Simulation summary

amorphous In-Ga-Zn oxide (In:Ga:Zn = 1:2:1), H atom (of a hydroxyl; nearest O at 0.972 and 2.23 Å; its O has Ga at 1.88 Å (which has 4 O), Ga at 2.04 Å (3 O)) at interstitial H (charge -1; as a hydroxyl; nearest metals Ga at 2.4 Å, Ga at 2.5 Å, In at 3.1 Å, Ga at 3.3 Å and Ga at 3.3 Å); r²SCAN (remark: such values missed their lab check, which had only other elements; a learned potential made the glass; metals trap two of the electrons, and in HSE06 such forms are almost never as stable as charge +1; includes a lasting rearrangement of the glass); nuclear quadrupole coupling constant C_Q of ²H 0.281 MHz; asymmetry parameter η of the electric field gradient tensor 0.04
amorphous gallium zinc oxide with an atomic Ga:Zn ratio of 2:1, H atom (of a hydroxyl; nearest O at 1.000 and 1.60 Å; its O has Ga at 1.90 Å (which has 4 O), Zn at 2.11 Å (5 O), Zn at 2.14 Å (5 O)) at interstitial H (charge +1; as a hydroxyl; nearest metals Ga at 2.3 Å, Zn at 2.4 Å, Ga at 2.5 Å, Ga at 2.5 Å and Zn at 2.6 Å); HSE06 on r2SCAN geometries (remark: such values missed their lab check, which had only other elements; a learned potential made the glass); nuclear quadrupole coupling constant C_Q of ²H 0.187 MHz; asymmetry parameter η of the electric field gradient tensor 0.13